Computed values

With PET-MAD-S 1.6 (machine-learned potential), we obtain for BaInSiF in P4/nmm a G_Hill of 22.22 GPa, a Young's modulus E in the Hill approximation of 56.95 GPa, a stiffness matrix element C11 of 85.15 GPa, a stiffness matrix element C12 of 29.09 GPa, a stiffness matrix element C13 of 31.09 GPa and a stiffness matrix element C33 of 50.20 GPa.